Calculated properties

compound & space group & case & functional & remark & result \\
\hline
monoclinic ZrO2 & P21/c & Al on Zr's site next to Sc on Zr's site, charge -1, spin 1/2, about C1 symmetry, nucleus: Zr with 7 O at 2.05 to 2.31 Å, 2.31 Å from the atom with the most spin & PBEsol on HSE06 geometries & this charge is never the stable one & quadrupole interaction constant eQV_zz/h for zirconium-91 -37.8 MHz; Voronoi spin population of the atom -0.012 electrons \\
HfZrO$_{4}$ (hafnium zirconate) & Pc, No. 7 & defect pair of substitutional F on the O site and substitutional Al on the Hf site, polar orthorhombic phase, Hf and Zr in alternate (001) planes, charge -1, spin 1/2, on the O site with 2 Hf and 1 Zr at a mean 2.11 Å, about C1 symmetry, nucleus: Zr with 7 O at 2.04 to 2.30 Å, 3.55 Å from the atom with the most spin & DD-PBE0 on HSE06 geometries & not checked against measurements & quadrupole interaction constant eQV_zz/h for zirconium-91 20.6 MHz \\